Crystal & Space group & System & Functional & Remark & ¹¹⁵In HFC tensor principal value closest to zero [MHz] & Principal ¹¹⁵In hyperfine coupling constant of intermediate magnitude [MHz] & A(¹¹⁵In) principal value (largest in magnitude) [MHz] \\
\hline
bixbyite In2O3 & Ia-3 & Ca on In's site, charge 0, spin 1/2, on the In site with 6 O at a mean 2.18 Å, about C1 symmetry, nucleus: In with 6 O at 2.12 to 2.24 Å, 2.23 Å from the atom with the most spin & HSE06 hybrid DFT & a lower, rearranged state exists; the isotropic part lacks core polarization & -66.0 & -68.0 & -75.5 \\
InGaZnO4 & P2/m & Zn on Ga's site, Ga and Zn ordered in rows, charge +1, spin 1, about Cs symmetry, nucleus: In with 6 O at 2.14 to 2.24 Å, 3.28 Å from the atom with the most spin, mean of 2 alike & HSE06 hybrid DFT & the isotropic part lacks core polarization & -12.3 & -12.9 & -13.1 \\
zinc blende InP & F4̄3m & vacant indium site (Va_In), charge -2, spin 1/2, about C3v symmetry, nucleus: In with 4 P at 2.56 Å, 4.79 Å from the atom with the most spin, mean of 3 alike & HSE06 hybrid DFT & the isotropic part lacks core polarization & -12.7 & -12.9 & -13.9 \\